DFT results

- Sn₃SiGe₄ [Cm]: PET-OMAD-S (machine-learned potential) lowest optical phonon at the zone centre (negative if imaginary) 28.54 cm⁻¹